Calculated properties

Task: estimate the optB88-vdW result for a substitutional rhenium impurity at the manganese site in Mn2Fe2Co [I4/mmm] (sublattice concentration 1/10) (remark: doubtful: it includes the strain energy of another functional's geometry).
Answer: substitution energy -0.1 eV